Calculated properties

- Cs₂BaClI₃ (No. 71): DFT (PBEsol) formation enthalpy -1.90 eV/atom
- P₈Te₉ (No. 166): r2SCAN+D3(BJ) formation enthalpy 0.23 eV/atom
- CsMg₄Bi₃ (No. 123): LAK formation enthalpy -0.35 eV/atom
- HgZnSSe (P63mc): PET-OMat-S (machine-learned potential) formation enthalpy -0.43 eV/atom
- C₂H₁₀N₂OSe₃W (No. 14): rSCAN (remark: doubtful: it includes the strain energy of another functional's geometry) formation enthalpy -0.45 eV/atom
- Zr₄V₄SiGe₃ (No. 6): DFT (PBEsol) formation enthalpy -0.72 eV/atom
- C₁₄H₁₈Ag₂Cl₄N₂ (No. 12): optB88-vdW (remark: doubtful: it includes the strain energy of another functional's geometry) formation enthalpy -0.17 eV/atom
- Au₂In₂Sb (No. 156): BEEF-vdW formation enthalpy -0.02 eV/atom
- TiTaW₃ (No. 42): r2SCAN meta-GGA formation enthalpy -0.03 eV/atom
- Sc5TiRu8In2 (P2/m): r2SCAN+SOC (remark: doubtful: it includes the strain energy of another functional's geometry) formation enthalpy -0.50 eV/atom
- CaCuAs (No. 194): PET-MAD-S 1.6 (machine-learned potential) formation enthalpy -0.96 eV/atom
- NaBaSnNbO₆ (No. 216): DFT-LDA (remark: doubtful: it includes the strain energy of another functional's geometry) formation enthalpy -2.68 eV/atom
- CaPdAgSn₂ (No. 22), F222 atomic arrangement: r2SCAN meta-GGA formation enthalpy -0.47 eV/atom
- SrCaMo₂O₈ (No. 82): DFT-LDA (remark: doubtful: it includes the strain energy of another functional's geometry) formation enthalpy -2.88 eV/atom
- GeIrF₆ (No. 147): SevenNet-0 (machine-learned potential) formation enthalpy -1.72 eV/atom
- GaInPAs (No. 46): r2SCAN meta-GGA formation enthalpy -0.40 eV/atom
- Lu₂TeS (No. 194): DFT (PBEsol) formation enthalpy -1.63 eV/atom
- Sc₄AgNi₂Mg (No. 166): PET-OMat-S (machine-learned potential) formation enthalpy -0.25 eV/atom
- SiGe (No. 119): DFT (PBEsol) formation enthalpy 0.22 eV/atom
- Sr₃Cd₂Sn₂ (No. 71): AM05 (remark: doubtful: it includes the strain energy of another functional's geometry) formation enthalpy -0.54 eV/atom
- HgTeSe2 (C2/m): optB88-vdW formation enthalpy -0.15 eV/atom
- Nb₅Mn₄Co (No. 123): PET-OMat-S (machine-learned potential) formation enthalpy -0.11 eV/atom
- Sn₂Zn₂SeTe₃ (No. 156): r2SCAN+rVV10 formation enthalpy -0.25 eV/atom
- CoReS₄ (No. 65): DFT (PBEsol) formation enthalpy -0.27 eV/atom
- KBiSeTe (No. 160): DFT-LDA formation enthalpy -0.77 eV/atom
- Mg₃HgS₄ (No. 25): HSE06 hybrid DFT formation enthalpy -1.21 eV/atom
- Fe₅Co₂Ni (No. 139): DFT (PBEsol) formation enthalpy 0.01 eV/atom
- Sc4HfTaCo6 (I4/mmm): DFT (PBEsol) formation enthalpy -0.35 eV/atom
- FeNiCu₂ (No. 99): DFT-LDA formation enthalpy 0.04 eV/atom
- SnPb₂STe₂ (No. 15): r2SCAN meta-GGA formation enthalpy -0.44 eV/atom
- LiPS (No. 11): vdW-DF2 formation enthalpy -0.84 eV/atom
- Al₄Co₅ (No. 139): HSE06 hybrid DFT formation enthalpy -0.44 eV/atom